First-principles data

formula, case, functional, remark, solution energy E_sol referenced to NaCl-type SrO and monoclinic HfO2 [eV per Sr]
vacuum-separated Hf0.5Zr0.5O2 (111) slab containing 6 cation layers and constructed from the monoclinic structure (space group P21/c), "Hf and Zr in alternate planes, bare, doped with 1 Sr for Hf and 1 O vacancy per 49 Å² cell, dopants in the middle layers", one-shot HSE06 on r2SCAN+rVV10 orbitals and geometries, not checked against measurements, 1.398